Computed values

lutetium manganese fluoride LuMnF5 [C2/c, No. 15]
functional: r2SCAN+U
electric field gradient (EFG) Vzz at lutetium nuclei: 18.7 ×10²¹ V/m²
Lu quadrupolar asymmetry parameter ηQ: 0.54
Lu quadrupolar coupling constant CQ (absolute value): 1581 MHz
position of the highest-frequency peak in the lutetium NQR spectrum: 329 MHz
electric field gradient (EFG) Vzz at manganese nuclei: -6.53 ×10²¹ V/m²
Mn quadrupolar asymmetry parameter ηQ: 0.18

barium lanthanum gallium selenide BaLaGaSe4 [P21/m, No. 11]
functional: DFT (r2SCAN)
r²SCAN energy gap without spin-orbit interaction: 1.60 eV

intermetallic Mn2Pd3Ga [Cmmm, No. 65]
functional: DFT (r2SCAN)
volume per atom: 14.7 Å³ per atom

Sr2LuSbO6 [R-3, No. 148]
functional: DFT (r2SCAN)
electron effective mass in the ab plane: 0.42 m_0
electron effective mass along [001]: 0.39 m_0

Sr6PtN [C2/m]
functional: r2SCAN+rVV10
Sr 4d contribution to N(EF) in states per eV per Sr atom: 0.61
Pt 5d contribution to N(EF) in states per eV per Pt atom: 0.040
N 2p contribution to N(EF) in states per eV per N atom: 0.23

C20H24Cl2N8Ru [I4, No. 79]
functional: r2SCAN+rVV10
hull distance: 194 meV per atom
cohesive energy (E_coh): 4.79 eV per atom
calculated density: 1.67 g/cm³

Cu2GeSiTe4 [Fmm2, No. 42]
functional: hybrid DFT (HSE06)
calculated minimum direct band gap: 0.78 eV
calculated band gap including spin-orbit coupling: 0.12 eV
calculated Eg^dir (with SOC): 0.64 eV

strontium nickel germanide SrNi4Ge4 [I4/m, No. 87]
functional: DFT (r2SCAN)
CIE 1976 lightness: 80
a* coordinate in CIELAB color space: -1
CIE 1976 b* coordinate: 6
colour coordinate C* (CIELAB): 7